Calculated properties

compound & space group & case & method & remark & result \\
\hline
K2NiF4 & I4/mmm & (001) surface, 6.5 Å film & PBEsol+DMFT & not the ground state & largest lasting moment of a d shell in the paramagnet 1.930 μB; largest instantaneous moment of a d shell 1.948 μB \\
SnVS4 & Imma & - & PBEsol+DMFT & - & largest lasting moment of a d shell in the paramagnet 0.905 μB; largest instantaneous moment of a d shell 1.912 μB; mass enhancement of the quasiparticles 1.762 \\
Mo3Al2C & P4132 & Cd substituting for Mo, 1 in 12 & PBEsol+DMFT & - & largest lasting moment of a d shell in the paramagnet 0.136 μB; largest instantaneous moment of a d shell 1.767 μB \\
NiLaP & P63/mmc & - & PBEsol+DMFT & - & largest lasting moment of a d shell in the paramagnet 0.046 μB; largest instantaneous moment of a d shell 0.998 μB \\
orthorhombic CuSrO2 & - & Na on the Sr site (Na_Sr), on 1 of 8 sublattice sites & PBEsol+DMFT & - & largest lasting moment of a d shell in the paramagnet 0.547 μB; largest instantaneous moment of a d shell 0.900 μB \\
Rb3NaRu2O8 & P-3m1 & neutral Rb interstitial, 28-atom cell & PBEsol+DMFT & - & largest lasting moment of a d shell in the paramagnet 1.444 μB; largest instantaneous moment of a d shell 2.059 μB \\
Ni6Fe & Immm & - & PBEsol+DMFT & - & largest lasting moment of a d shell in the paramagnet 2.314 μB; largest instantaneous moment of a d shell 2.633 μB \\
Ni2YSiP & I4mm & neutral vacant Si site (Va_Si), 25 atoms/cell & PBEsol+DMFT & - & largest lasting moment of a d shell in the paramagnet 0.066 μB; largest instantaneous moment of a d shell 0.978 μB \\